First-principles data

Crystal; System; Method; Hf–P nearest-neighbour bond length for charge +1 [angstrom]; Hf dopant offset from the lattice site at q = +1 [angstrom]; Hf–P nearest-neighbour bond length for charge 0 [angstrom]; Hf dopant offset from the lattice site at q = 0 [angstrom]; Hf–P nearest-neighbour bond length for charge -1 [angstrom]; Hf dopant offset from the lattice site at q = -1 [angstrom]
GaP; Hf substituting for Ga (HfGa); r²SCAN; 2.48; 0.11; 2.46; 0.06; 2.45; 0.02